Calculated properties

crystal; functional; C-H bond length in the transition state (breaking bond) [Å]; imaginary frequency of the transition state (magnitude, rigid slab) [cm⁻¹]; net Bader charge of the adsorbate at the transition state [e]; ΔZPE‡ (forward) [eV]
*CH2C(C)CH2 → *CH2C(C)CH + *H on the Al/Ru-terminated RuAl(110) facet; rev-vdW-DF2; 1.60; 858; -1.41; -0.16